Relaxed structures from a DFT study of the reaction TiCpCl3* → TiCl3* + (Cp)* on Al-terminated Al3Ti(110) precovered with 7.1 CH3 per nm²

They can include metastable forms and reference structures, such as a clean host or a free molecule. Learned potentials proposed many of the starting structures, and made any amorphous part.

A slab (Al66C10H30Ti18), relaxed in rev-vdW-DF2 with the first 48 atoms held:
124
Lattice="10.842 0 0 -2.7105 12.9145 0 0 0 27.5" pbc="T T F"
Al 1.355 2.152 6
Al 4.066 2.152 6
Al 6.776 2.152 6
Al 9.487 2.152 6
Al -1.355 6.457 6
Al 1.355 6.457 6
Al 4.066 6.457 6
Al 6.776 6.457 6
Al -1.355 10.762 6
Al 1.355 10.762 6
Al 4.066 10.762 6
Al 6.776 10.762 6
Al 0 0 7.355
Ti 2.711 0 7.355
Al 5.421 0 7.355
Ti 8.132 0 7.355
Ti 0 4.305 7.355
Al 2.71 4.305 7.355
Ti 5.421 4.305 7.355
Al 8.132 4.305 7.355
Al 0 8.61 7.355
Ti 2.711 8.61 7.355
Al 5.421 8.61 7.355
Ti 8.131 8.61 7.355
Al 1.355 2.152 8.71
Al 4.066 2.152 8.71
Al 6.776 2.152 8.71
Al 9.487 2.152 8.71
Al -1.355 6.457 8.71
Al 1.355 6.457 8.71
Al 4.066 6.457 8.71
Al 6.776 6.457 8.71
Al -1.355 10.762 8.71
Al 1.355 10.762 8.71
Al 4.066 10.762 8.71
Al 6.776 10.762 8.71
Ti 0 0 10.066
Al 2.711 0 10.066
Ti 5.421 0 10.066
Al 8.132 0 10.066
Al 0 4.305 10.066
Ti 2.71 4.305 10.066
Al 5.421 4.305 10.066
Ti 8.132 4.305 10.066
Ti 0 8.61 10.066
Al 2.711 8.61 10.066
Ti 5.421 8.61 10.066
Al 8.131 8.61 10.066
Al 1.381 2.16 11.278
Al 1.345 10.761 11.305
Al 6.757 10.771 11.338
Al 6.808 2.129 11.409
Al 9.548 2.123 11.425
Al 4.074 2.163 11.433
Al 1.334 6.471 11.423
Al 4.052 6.451 11.437
Al 6.779 6.456 11.435
Al -1.381 10.801 11.445
Al 4.052 10.757 11.502
Al 9.462 6.442 11.601
Ti 2.733 0.031 12.693
Ti 5.505 4.239 12.726
Ti 8.072 8.682 12.704
Ti 5.463 12.898 12.719
Ti 0.089 4.315 12.801
Al 5.461 0.098 12.94
Al 8.189 4.082 12.882
Al 2.812 4.324 12.855
Ti 2.634 8.581 12.885
Al -0.089 8.731 12.875
Al -2.693 12.9 12.882
Al 5.354 8.563 12.998
Al 1.419 2.127 13.829
Al 6.779 10.761 13.939
Al 1.359 10.885 13.864
Al 7.098 6.433 14.104
Al 1.351 6.462 14.088
Al 9.57 2.027 14.239
Al 4.239 6.294 14.203
Al 6.831 2.053 14.298
Al 4.079 2.282 14.29
Al 4.091 10.898 14.334
Al -1.309 11.028 14.323
H -0.589 4.483 14.819
C 0.084 5.318 15.143
Al 8.65 8.468 15.159
H 2.495 8.776 15.195
C 1.765 7.962 15.408
H -0.611 6.05 15.581
H 0.825 8.441 15.717
H 6.75 4.7 15.994
H 0.7 4.898 15.957
C 7.323 5.638 15.955
C 10.019 2.085 16.212
C 3.534 2.328 16.234
H 8.372 5.385 16.165
C 4.061 5.918 16.172
C 6.75 1.66 16.278
H 2.189 7.425 16.268
C 3.989 10.752 16.339
C -1.415 11.472 16.295
H -1.386 12.575 16.318
H 0.211 2.395 16.434
H 2.571 2.849 16.373
H 4.78 5.136 16.447
H 5.856 1.058 16.496
H 3.064 5.543 16.452
H 7.627 1.073 16.578
H 9.874 1.081 16.64
H 3.415 1.302 16.619
H 9.346 2.784 16.735
H 4.365 9.765 16.657
H 2.968 10.866 16.739
H 6.958 6.298 16.758
H 4.279 6.811 16.781
H -2.319 11.146 16.831
H -0.534 11.108 16.848
H 4.621 11.526 16.8
H 6.713 2.569 16.897
H 4.279 2.85 16.852
C 9.078 8.277 17.078
H 9.271 7.23 17.352
H -0.893 8.879 17.372
H 8.222 8.62 17.682
